Calculated properties

r2SCAN-D4//ωB97X-D3(BJ) predicts that the gas-phase dissociative electron attachment e⁻ + ZnMe2(PMe3) → ZnMe(PMe3) + CH3⁻ (remark: not checked against measurements) has a minimum energy thermochemically required for the reaction at 0 K of 3.01 eV.
PBE0-D3(BJ)//ωB97X-D3(BJ) gives the gas-phase dissociative ionization e⁻ + Ge(OH)(Me-amd) → Ge(OH) + Me-amd⁺ (rearranged) + 2 e⁻ (Me-amd: N,N'-dimethylacetamidinato) (remark: not checked against measurements) a minimum energy thermochemically required for the reaction at 0 K of 11.80 eV.
ωB97M-V//ωB97X-D3(BJ) gives the Te⁻ + H channel of DEA to gaseous TeH (remark: not checked against measurements) a minimum energy thermochemically required for the reaction at 0 K of 0.83 eV.
B2GP-PLYP-D3(BJ)//ωB97X-D3(BJ) predicts that the gas-phase dissociative ionization e⁻ + InCl(NMe3) → InCl + NMe3⁺ + 2 e⁻ (remark: not checked against measurements) has a minimum energy thermochemically required for the reaction at 0 K of 8.36 eV.
PBE0-D3(BJ)//ωB97X-D3(BJ) gives the process e⁻ + RuH(PF₃)₄ → RuH(PF₃)₃ + PF₃⁻ (dissociative attachment, gas phase) (remark: not checked against measurements) a minimum energy thermochemically required for the reaction at 0 K of 2.10 eV.
PBE0-D3(BJ)//ωB97X-D3(BJ) predicts that the gas-phase ion-pair formation e⁻ + B(CF3)Cl2 → BCl2⁺ + CF3⁻ + e⁻ (remark: not checked against measurements) has a minimum energy thermochemically required for the reaction at 0 K of 10.03 eV.
r2SCAN-D4//ωB97X-D3(BJ) gives the gas-phase ion-pair formation e⁻ + AlMe2(SiMe3) → AlMe(SiMe3)⁺ + CH3⁻ + e⁻ (remark: not checked against measurements) a minimum energy thermochemically required for the reaction at 0 K of 9.04 eV.
r2SCAN-D4//ωB97X-D3(BJ) gives the gas-phase dissociative electron attachment e⁻ + SnCl3(NHMe) → SnCl3 + NHMe⁻ (remark: not checked against measurements) a minimum energy thermochemically required for the reaction at 0 K of 2.19 eV.